First-principles data

the aqueous cleavage of the Si-O bond of Si(CH=CH2)(CH3)2-OSiH3 (a cluster model of a silylated oxide or low-k film) by water, 3 further explicit waters, in pure water, direct path with no adduct by LC-ωPBE-D3(BJ)/SMD//B3LYP-D4 (remark: this method missed its lab check; the change with temperature is unreliable) -> per-bond log10 TST rate (rate in s⁻¹) in water alone at T = 80 °C -8.9, per-bond log10 TST rate (rate in s⁻¹) in water alone at T = 160 °C -6.7
the aqueous cleavage of the Si-Si bond of Si(OH)F-Si on an edge of a ten-atom cage cut from silicon and capped with H, as on a (100) face (a cluster model of silicon) by HF with H3O⁺, 3 further explicit waters, etchant at 1 mol/L, its parts already together, associative path by r2SCAN-D4/SMD//B3LYP-D4 (remark: this method missed its lab check; the change with temperature is unreliable) -> common logarithm of the transition-state theory (TST) rate per bond per second with 1 molar pre-associated etchant at 80 °C -2.0
hydrolysis of the Ta–O bond in the Ta<sub>2</sub>O<sub>5</sub> cluster model TaO(OH)<sub>2</sub>-OTaO(OH)<sub>2</sub> by H2O in aqueous solution, hydrolysis in pure water, 3 additional explicit water molecules by ωB97M-V/C-PCM//B3LYP-D4 (remark: this method missed its lab check; the change with temperature is unreliable; the metal has fewer neighbors than in many solids, so may react far more easily than its film; the metal may hold too few waters; ωB97M-V's barriers on metals are below measured ones; forms with a further bridge, which can be much lower, were left out) -> per-bond log10 TST rate (rate in s⁻¹) in water alone at T = 80 °C 2.6, per-bond log10 TST rate (rate in s⁻¹) in water alone at T = 160 °C 4.4
the aqueous cleavage of the Si-N bond of Si(OPO(OH)2)(OH)2-NHSiH3 (a cluster model of nitride in phosphoric acid) by HO2⁻ (keeping its O-O bond), 3 further explicit waters, etchant at 1 mol/L, associative path by PBE0-D3(BJ)/SMD//B3LYP-D4 (remark: this method missed its lab check; the change with temperature is unreliable; ωB97M-V's Si-N barriers are far below those from measured etch rates) -> log10 of the per-bond transition state theory rate in s⁻¹ at 80 °C in 1 M etchant 4.0
Zr-O cleavage reaction in the wet etch of Zr silicate by aqueous HF<sub>2</sub>⁻ (model cluster Zr(OSiH<sub>3</sub>)<sub>2</sub>(OH)-OSiH<sub>3</sub>), 3 additional explicit water molecules, 1 M etchant, pathway in which the metal first binds the incoming group by r2SCAN-D4/SMD//B3LYP-D4 (remark: this method missed its lab check; the change with temperature is unreliable; another path, with a much lower barrier, may be taken instead; the metal has fewer neighbors than in many solids, so may react far more easily than its film; the metal may hold too few waters; ωB97M-V's barriers on metals are below measured ones; forms with a further bridge, which can be much lower, were left out) -> log10 of the per-bond transition state theory rate in s⁻¹ at 80 °C in 1 M etchant 4.6
aqueous cleavage of the Si-Sb bond of SiF3-SbH2 (a cluster model of antimony-doped silicon) by HF, 3 added explicit waters, c(etchant) = 1 mol/L, along the associative path by ωB97M-V/C-PCM//B3LYP-D4 (remark: this method missed its lab check; the change with temperature is unreliable) -> log10 of the per-bond transition state theory rate in s⁻¹ at 80 °C in 1 M etchant 1.3
aqueous cleavage of the Si-C bond of SiF<sub>3</sub>-C<sub>2</sub>H<sub>5</sub> (a cluster model of a low-k film, as made or after a plasma) by acid hydrolysis with H<sub>3</sub>O⁺, 3 added explicit waters, c(etchant) = 1 mol/L, along the associative path by r2SCAN-D4/SMD//B3LYP-D4 (remark: this method missed its lab check; the change with temperature is unreliable; probably too high, as the hydronium must stay beside the bond) -> log10 of the per-bond transition state theory rate in s⁻¹ at 80 °C in 1 M etchant -12.8, log10 of the per-bond transition state theory rate in s⁻¹ at 160 °C in 1 M etchant -10.1
aqueous SiF<sub>3</sub>-OSiH<sub>3</sub> + OH⁻ reaction (Si–O cleavage, SiO<sub>2</sub> cluster model), 4 added explicit waters, c(etchant) = 1 mol/L, along the associative path by PBE0-D3(BJ)/SMD//B3LYP-D4 (remark: this method missed its lab check; the change with temperature is unreliable) -> log10 of the per-bond transition state theory rate in s⁻¹ at 80 °C in 1 M etchant 3.1
the aqueous cleavage of the Al-N bond of Al(NH2)2(NH3)-NHAl(NH2)2(NH3) (a cluster model of AlN) by HF with H3O⁺, 3 further explicit waters, etchant at 1 mol/L, its parts already together, a path on which the metal first binds the new group by LC-ωPBE-D3(BJ)/SMD//B3LYP-D4 (remark: this method missed its lab check; the change with temperature is unreliable; the metal has fewer neighbors than in many solids, so may react far more easily than its film; the metal may hold too few waters; ωB97M-V's barriers on metals are below measured ones; forms with a further bridge, which can be much lower, were left out) -> common logarithm of the transition-state theory (TST) rate per bond per second with 1 molar pre-associated etchant at 80 °C 1.2
aqueous GeH<sub>2</sub>(SiH<sub>3</sub>)-SiH<sub>3</sub> + OH⁻ reaction (Ge–Si cleavage, SiGe cluster model), 1 explicit waters beyond the reactants, c(etchant) = 1 mol/L, direct, no adduct by LC-ωPBE-D3(BJ)/SMD//B3LYP-D4 (remark: this method missed its lab check; the change with temperature is unreliable; with so few waters the barrier may be far off; ωB97M-V's barriers for Ge and SiGe are far above those from measured etch rates) -> log10 of the per-bond transition state theory rate in s⁻¹ at 80 °C in 1 M etchant -3.8
aqueous cleavage of the Ge-Si bond of Ge(OH)2-Si on an edge of a ten-atom cage cut from silicon and capped with H, as on a (100) face, with Si elsewhere (a cluster model of SiGe) by water, direct mechanism in pure water, no adduct, 3 extra explicit H2O by LC-ωPBE-D3(BJ)/SMD//B3LYP-D4 (remark: this method missed its lab check; the change with temperature is unreliable; rough, as its top isn't a saddle; ωB97M-V's barriers for Ge and SiGe are far above those from measured etch rates) -> per-bond log10 TST rate (rate in s⁻¹) in water alone at T = 80 °C -10.8, per-bond log10 TST rate (rate in s⁻¹) in water alone at T = 160 °C -8.2
the aqueous cleavage of the Mo-O bond of MoO2(OH)-OMoO2OH (a cluster model of MoO3) by acid hydrolysis with H3O⁺, 1 further explicit water, etchant at 1 mol/L, hydrolysis by ωB97M-V/C-PCM//B3LYP-D4 (remark: this method missed its lab check; the change with temperature is unreliable; rough, as its top isn't a saddle; the metal has fewer neighbors than in many solids, so may react far more easily than its film; the metal may hold too few waters; with so few waters the barrier may be far off; ωB97M-V's barriers on metals are below measured ones; forms with a further bridge, which can be much lower, were left out) -> log10 of the per-bond transition state theory rate in s⁻¹ at 80 °C in 1 M etchant 0.7, log10 of the per-bond transition state theory rate in s⁻¹ at 160 °C in 1 M etchant 1.4